Calculations on a freestanding polar orthorhombic (Pmn2_1) HfO₂ (100) slab with 12 cation layers (indexed on a 3.4 × 5.1 × 3.8 Å cell, bare) with PBEsol on r2SCAN+rVV10 geometries (remark: not checked against measurements) yield a surface energy (mean of both faces) of 1.84 J/m², an energy relative to the bulk monoclinic (P21/c) phase of 487.6 meV per cation, an energy of the crystal that it was cut from relative to the bulk monoclinic (P21/c) phase of 115.1 meV per cation and a magnitude of the difference between its faces' vacuum levels of 0.01 eV.